* BaPdF4 (barium palladium fluoride) [#140], neutral Ba vacancy defect, 24-atom cell, from the pure elements: DFT-PBEsol (remark: doubtful: it includes the strain energy of another functional's geometry) E_form 9.57 eV
* ordered Sn0.25Si0.75C [#156], neutral C vacancy defect (site 2 of 4), 32-atom cell, from the pure elements: SevenNet-l3i5+D3(BJ) (machine-learned potential) E_form -0.79 eV
* Hf7ZrCN7 [P1], neutral N vacancy (site 6 of 7), 32-atom cell, from the pure elements: DFT-PBE (remark: doubtful: it includes the strain energy of another functional's geometry) E_form 3.35 eV
* NbWSe4 (niobium tungsten selenide) [#187], neutral Cu interstitial, under -2.4% of biaxial strain in the (0001) plane, 24-atom cell, from the pure elements: PET-OMat-S (machine-learned potential) (remark: doubtful: it includes the strain energy of another functional's geometry) E_form 1.04 eV
* ordered Ga0.75Al0.25P [#115], neutral antisite P on the Ga sublattice (site 2 of 2), 32-atom cell, from the pure elements: DFT-PBE E_form 2.60 eV
* Li4AlTaO6 (lithium aluminum tantalum oxide) [#38], neutral Li vacancy defect (5-fold site), 36-atom cell, from the pure elements: MACE-MPA-0+D3(BJ) (machine-learned potential) E_form 3.93 eV
* ordered MgGe0.5Si0.5O3 [#146], neutral O vacancy defect (site 2 of 2), 40-atom cell, from the pure elements: DFT (LDA) (remark: doubtful: it includes the strain energy of another functional's geometry) E_form 6.62 eV
* ordered Ta0.5Nb0.5Co2 [#216], neutral antisite Nb on the Ta sublattice, 24-atom cell, from the pure elements: DFT-PBE E_form 0.16 eV
* CaHfAs2 [R-3m], neutral Ca vacancy, under -0.5% of biaxial strain in the (0001) plane ({111} on the underlying cubic axes), 28-atom cell, from the pure elements: DFT-PBE E_form 3.64 eV
* ordered Ga0.5Al0.5P [#160], neutral O interstitial, under +4.5% of biaxial strain in the (0001) plane ({111} on the underlying cubic axes), 28-atom cell, from the pure elements: DFT-PBEsol E_form -2.40 eV
* NbWSSe3 [#156], neutral Nb vacancy defect, 24-atom cell, from the pure elements: DFT-PBE (remark: doubtful: it includes the strain energy of another functional's geometry) E_form 4.48 eV
* 2H-molybdenum disulfide, neutral S interstitial, 24-atom cell, Mo-rich: DFT (LDA) (remark: doubtful: it includes the strain energy of another functional's geometry) E_form 4.03 eV